We ran a learned potential, harmonic, on a structure that the potential relaxed and DFT didn't on Ag2HfS3 [C2/c] and found that its lowest optical phonon at Γ (negative if imaginary) by a learned potential is -40 cm⁻¹, its highest phonon at Γ without the LO shift by a learned potential is 361 cm⁻¹, its lowest phonon among the waves that double the cell (negative if imaginary) by a learned potential is -52 cm⁻¹, its most imaginary phonon (negative, or 0 if there is none) by a learned potential is -52 cm⁻¹ and its top of the phonon spectrum by a learned potential is 364 cm⁻¹.
We ran PBE on CsAgCl2 [Fddd] and found that its energy of formation is -1.25 eV/atom.
We ran r²SCAN+rVV10 on FeTh4I4 [C2/m] and found that its volume is 35.6 Å³/atom.
When Cs2O [P21/c] (gap: HSE06, wavelength: 405, thickness: 500) is calculated with an independent-particle absorption spectrum (r²SCAN+rVV10, shifted to HSE06's gap), the calculated height of the onset of absorption above the band gap is 0.54 eV, the spread of the onset of absorption between polarisations is 0.16 eV, the absorption coefficient at 405 nm is 3.03 per μm, the limiting solar efficiency of a film 500 nm thick is 5.5 %, the refractive index at 405 nm is 2.60 and the birefringence at 405 nm is 0.465.